La2NBi [P4/nmm] by sX-LDA -> calculated VBM–CBM gap 0.00 eV
triclinic C<sub>18</sub>H<sub>4</sub>F<sub>4</sub>N<sub>4</sub>S<sub>4</sub> [P-1, #2], at 4.5 GPa by r2SCAN+rVV10 -> calculated VBM–CBM gap 0.89 eV
trigonal AsAl<sub>3</sub>N<sub>2</sub>P<sub>2</sub> [P3m1, #156], on the lattice of InAl3N2P2 by DFT-HSE06 -> calculated VBM–CBM gap 0.35 eV
SnZnSe2, sheet, +1.2% biaxial strain in its plane by HSE06@PBE -> calculated VBM–CBM gap 1.84 eV
CsGeBiI6 [P312] by HISS -> calculated VBM–CBM gap 3.38 eV
GaAl3P2As2 [Cmm2] by DD-RSH-CAM -> calculated VBM–CBM gap 1.95 eV
orthorhombic VFe<sub>5</sub> [Cmmm, #65] by N12 (remark: doubtful) -> calculated VBM–CBM gap 0.00 eV
B4 MgS by HSE12s -> calculated VBM–CBM gap 4.61 eV
C2H6Cl5SeTa [Cmc21], +2% biaxial strain in the (001) plane, other dimensions held by r2SCANh -> calculated VBM–CBM gap 3.28 eV
triclinic MgAgInSe<sub>2</sub>S [P1, #1], P1 order with 50% unlike pairs by HSE12s -> calculated VBM–CBM gap 1.57 eV
monoclinic Na<sub>4</sub>GaBr<sub>5</sub> [C2/m, #12], on the lattice of Na4GaI5 by GW (G0W0 from r2SCAN) -> calculated VBM–CBM gap 5.58 eV
triclinic BaSn<sub>7</sub>P<sub>10</sub> [P1, #1] by DFT-HSE06 -> calculated VBM–CBM gap 1.55 eV
MgSc2HfO6 [R-3] by r2SCAN0 -> calculated VBM–CBM gap 7.62 eV
orthorhombic SeO<sub>2</sub>Cl<sub>2</sub> [Fdd2, #43] by r2SCAN0 -> calculated VBM–CBM gap 4.99 eV
BaTiAs2O8 [C2/m] by DFT-PBEsol -> calculated VBM–CBM gap 2.46 eV
KCN [Cc] by DD-PBE0 -> calculated VBM–CBM gap 10.10 eV
orthorhombic CdZnSnO<sub>4</sub> [Pmma, #51], -3% uniaxial strain along [001], other dimensions held by HSE06@PBE -> calculated VBM–CBM gap 2.20 eV
CaVSe3 [Pnma] by DFT-r2SCAN -> calculated VBM–CBM gap 0.00 eV
monoclinic Zr<sub>4</sub>VCrN<sub>6</sub> [C2/m, #12] by DFT-r2SCAN -> calculated VBM–CBM gap 0.00 eV
hexagonal Ti<sub>5</sub>Ge [P-62m, #189] by r2SCAN+rVV10 -> calculated VBM–CBM gap 0.00 eV
In4P2BiSb [Pmm2], -1% uniaxial strain along [100] by DFT-HSE06 -> calculated VBM–CBM gap 0.00 eV
orthorhombic Y<sub>2</sub>Sc<sub>2</sub>BiS<sub>3</sub> [Cmmm, #65] by DFT-HSE06 -> calculated VBM–CBM gap 0.00 eV
monoclinic Nb<sub>2</sub>TaSiGe<sub>5</sub> [C2, #5], +1.2% biaxial strain in the (001) plane by DFT-r2SCAN -> calculated VBM–CBM gap 0.00 eV
Te [P21] by HSE06+D3(BJ) -> calculated VBM–CBM gap 0.57 eV; vs experimental value: Te (phase not stated): band gap = 0.32 eV (linear extrapolation to 0 K, conductivity and Hall effect)
V3As2 [P4/m], -3% biaxial strain in the (110) plane by PBEsol+DMFT -> calculated VBM–CBM gap 0.00 eV
TaPt6Sn [P4/mmm], -3% biaxial strain in the (001) plane by DFT-r2SCAN -> calculated VBM–CBM gap 0.00 eV
tetragonal KMn<sub>4</sub>As<sub>3</sub> [P4/mmm, #123] by DFT-HSE06 -> calculated VBM–CBM gap 0.00 eV
trigonal LaTiAl<sub>2</sub>O<sub>6</sub> [P-3m1, #164] by PBEsol+SOC -> calculated VBM–CBM gap 0.00 eV
monoclinic Pb4Cd2TeSSe4 [C2], +1.6% biaxial strain in the (100) plane by GW (G0W0 from r2SCAN) -> calculated VBM–CBM gap 0.92 eV
rhombohedral In<sub>2</sub>Al<sub>5</sub>P<sub>3</sub>As<sub>4</sub> [R3m, #160], at 4 GPa by M06-2X -> calculated VBM–CBM gap 3.58 eV
rhombohedral ZnAs<sub>2</sub>Te [R3m, #160], -0.5% biaxial strain in the (0001) plane by LC-ωPBE (remark: doubtful: the step to a band edge, which was taken from another method's bands, may not hold here) -> calculated VBM–CBM gap 4.59 eV
tetragonal V<sub>2</sub>RhNi [P4/mmm, #123] by DFT-HSE06 -> calculated VBM–CBM gap 0.00 eV